DFT results

r2SCAN gives CeCdAsO [P4/nmm] a second-order elastic constant C11 of 145 GPa, a second-order elastic constant C12 of 35.1 GPa, a second-order elastic constant C13 of 41.3 GPa, a second-order elastic constant C33 of 90.7 GPa, a second-order elastic constant C44 of 26.6 GPa and a second-order elastic constant C66 of 45.1 GPa.

r2SCAN+rVV10 gives BaAlSbS4 [P2_1/m] a second-order elastic constant C44 of 11.4 GPa, a second-order elastic constant C55 of 19.7 GPa, a second-order elastic constant C66 of 9.2 GPa, a second-order elastic constant C15 of -4.9 GPa, a second-order elastic constant C25 of 3.4 GPa and a second-order elastic constant C35 of 13.1 GPa.

r2SCAN gives LaRhPdGa2 intermetallic [P4/nmm] a second-order elastic constant C11 of 168 GPa, a second-order elastic constant C12 of 91.1 GPa, a second-order elastic constant C13 of 92.5 GPa, a second-order elastic constant C33 of 156 GPa, a second-order elastic constant C44 of 34.1 GPa and a second-order elastic constant C66 of 33.6 GPa.

r2SCAN predicts that La2Au intermetallic [Pnma] has a second-order elastic constant C11 of 54.2 GPa, a second-order elastic constant C12 of 34.7 GPa, a second-order elastic constant C13 of 40.4 GPa, a second-order elastic constant C22 of 67.1 GPa, a second-order elastic constant C23 of 38.0 GPa and a second-order elastic constant C33 of 64.2 GPa.

r2SCAN gives Bi14Mo5O36 [C2] a second-order elastic constant C44 of 40.5 GPa, a second-order elastic constant C55 of 36.7 GPa, a second-order elastic constant C66 of 21.7 GPa, a second-order elastic constant C15 of 7.0 GPa, a second-order elastic constant C25 of 2.7 GPa and a second-order elastic constant C35 of 2.2 GPa.

r2SCAN gives Ba4Ag3Zn intermetallic [Pmm2] a second-order elastic constant C11 of 32.0 GPa, a second-order elastic constant C12 of 20.6 GPa, a second-order elastic constant C13 of 14.2 GPa, a second-order elastic constant C22 of 34.7 GPa, a second-order elastic constant C23 of 20.5 GPa and a second-order elastic constant C33 of 24.6 GPa.

r2SCAN+rVV10 gives lanthanum bismuth telluride (La3BiTe3) [R-3] a second-order elastic constant C15 of 0.8 GPa.

r2SCAN predicts that ordered W0.5Mo0.5O3 [P2_1/c] has a second-order elastic constant C44 of 61.6 GPa, a second-order elastic constant C55 of 68.0 GPa, a second-order elastic constant C66 of 90.7 GPa, a second-order elastic constant C15 of -0.9 GPa, a second-order elastic constant C25 of -0.4 GPa and a second-order elastic constant C35 of 1.7 GPa.